Computed values

DFT (PBEsol) gives Ca2InGaPN in Imm2, orthorhombic a density of states within about 0.4 eV of the Fermi level of 0.202 states/eV per atom and an energy of mixing from Ca2InGaN2 and Ca2InGaP2 in the P4mm structure of 89.88 meV/atom.
optB88-vdW gives Ir substituting for Al (next to 9 Al and 3 Mn) in γ2-Mn5Al8 in R3m (1 in 16) (remark: doubtful) a density of states within about 0.4 eV of the Fermi level of 0.628 states/eV per atom, a spin polarisation near the Fermi level of -15.43 %, a net spin moment of the cell of 12.9 μB and a largest spin moment on one atom of 2.809 μB.
hybrid DFT (HSE06) predicts that the (10-10) surface of CeSn in P63/mmc (7.5 Å film) has an ionization potential of 4.1 eV.
PET-MAD-S 1.6 (machine-learned potential) gives Si_Al (site 4 of 7) in Ru2Pt5AgAl7 in Cm, monoclinic (1 out of 21) a substitution energy of 0.1 eV.
r2SCAN+SOC gives neutral S_Se in Y8PtSe3S4 in R-3m, rhombohedral (supercell size: 32 atoms, reference: pure elements) (remark: doubtful: it includes the strain energy of another functional's geometry) a formation energy of -0.5 eV.
DFT-LDA gives Pd2Sn4Sb in R-3m, rhombohedral a density of states within about 0.4 eV of the Fermi level of 0.477 states/eV per atom.
DFT (r2SCAN) gives Ni2Cu7 in P-62m, hexagonal a density of states within about 0.4 eV of the Fermi level of 0.632 states/eV per atom.
hybrid DFT (HSE06) predicts that Zn_Hg in HgGeF6 in R-3, rhombohedral (1 out of 4) has a calculated widest gap near the Fermi level of 5.067 eV and a calculated gap between filled and empty levels of 5.067 eV.
PET-OMat-S (machine-learned potential) gives a neutral Cs-on-Rb antisite in Cs2RbInI4 in P2/m (32-atom cell, from the pure elements) a formation energy of -0.1 eV.
PET-MAD-S 1.6 (machine-learned potential) gives Mg2Hg8S2Te7Se in Pm, monoclinic a formation energy of -0.4 eV/atom.
DFT (r2SCAN) predicts that the (101) facet of YScCu in P4/nmm, tetragonal (film 11.1 angstroms in thickness) has a mean distance to the nearest neighbour of 2.680 Å, a distance between the film's outermost nuclei of 9.455 Å and a shortest distance between two atoms of 2.564 Å.
DFT-LDA gives Ge_Mo in 2H-MoTe2 in P63/mmc, hexagonal (1 out of 8) (remark: doubtful: it includes the strain energy of another functional's geometry) a substitution energy of 3.0 eV.
PBEsol0 predicts that LiCu3ZrTe4 in P-43m has an onset of strong absorption (10 per μm) of 3.326 eV, a reflectance at 589 nm of 23.04 %, a refractive index at 589 nm of 2.846, an extinction coefficient at 589 nm of 0.000, a refractive index at 193 nm of 2.166 and an extinction coefficient at 193 nm of 1.873.
DFT (r2SCAN) predicts that Hf_Ta in TaAu5 in Amm2, orthorhombic (1 out of 6) has a density of states within about 0.4 eV of the Fermi level of 0.478 states/eV per atom.
DFT (PBEsol) gives Se substituting for O (site 1 of 4) in monoclinic AlNbO4 in C2/m (1 in 32) a calculated widest gap near the Fermi level of 2.386 eV and a calculated gap between filled and empty levels of 2.386 eV.
rVV10 gives a neutral Sn vacancy in MgSnO2 in Aem2 (32-atom cell) a mean outward shift of the defect site's first shell of neighbours of 0.254 Å and a largest shift of a host atom of 0.680 Å.
DFT (PBEsol) predicts that the (100) facet of TiNi5Cu2 in I4/mmm, tetragonal (film 7.2 angstroms in thickness) has a calculated band gap of 0.0 eV.
optB88-vdW gives neutral S_Pb (site 3 of 3) in PbCdS2 in P1, triclinic (supercell size: 24 atoms, reference: pure elements) (remark: doubtful: it includes the strain energy of another functional's geometry) a formation energy of 2.0 eV.
rMS-RPBEl gives Ca2MgHf9N3 in P-3m1, trigonal (remark: doubtful: it includes the strain energy of another functional's geometry) a formation energy of -0.3 eV/atom.
hybrid DFT (HSE06) predicts that a neutral Ga vacancy (site 2 of 8) in Ga8P7As in P1 (32-atom cell, from the pure elements) (remark: doubtful: it includes the strain energy of another functional's geometry) has a formation energy of 5.2 eV.
HISS gives BaCuPS4 in I-4, tetragonal a calculated widest gap near the Fermi level of 3.696 eV and a calculated gap between filled and empty levels of 3.696 eV.
DFT (PBEsol) gives the (100) facet of Cu2CdGeS4 in I-42m, tetragonal (film 13.6 angstroms in thickness) an electron affinity of 5.1 eV.
PET-OMAD-S (machine-learned potential) gives Ca5Pd2 in C2/c, monoclinic a volume of 29 Å³/atom.
DFT-LDA predicts that BaAl2Ge2 in I4/mmm, tetragonal has a calculated band gap of 0.0 eV.